HSE06 predicts that Sc(HPO₄)(H₂PO₄)·H₂O (No. 14) has a computed least direct gap of 6.99 eV and a computed band gap with spin-orbit coupling of 6.99 eV.
HSE06 predicts that Br₆K₂NaPu (No. 14) has a computed least direct gap of 3.52 eV.